Simulation summary

| Crystal | System | Theory | Remark | Change in ionisation energy from the bare film (from the bulk band edge, mean of both faces) [eV] |
|---|---|---|---|---|
| a free-standing (110) film of 5 cation layers cut from polar orthorhombic (Pmn21) HfO2 | indexed on a 3.4 × 5.1 × 3.8 Å cell, with 2 × (O replaced by NH) on each face per 47 Å² cell | one-shot HSE06 on r2SCAN+rVV10 orbitals and geometries | not checked against measurements; sensitive to the arrangement of H | -0.96 |
| a free-standing (100) film of 6 cation layers cut from polar orthorhombic (Pca21) ZrO2 | polar axis c, with 2 NH3 taken up on each face per 26 Å² cell | one-shot HSE06 on r2SCAN+rVV10 orbitals and geometries | not checked against measurements; sensitive to the arrangement of H | -3.47 |
| M-phase (P21/c) Hf₀.₅Zr₀.₅O₂ (001) film with 6 layers of metal ions and vacuum on both sides | cations ordered in alternating Hf and Zr planes, 4 H₂O per surface, in-plane cell area 27 Å² | one-shot HSE06 on r2SCAN+rVV10 orbitals and geometries | not checked against measurements; some molecules are loosely bound and turn easily; sensitive to the arrangement of H | -1.63 |